Simulation summary

| Compound | Symmetry | Functional | Remark | Enthalpy of formation [eV/atom] |
|---|---|---|---|---|
| HfSnO4 | R-3m | LAK | doubtful: it includes the strain energy of another functional's geometry | -2.78 |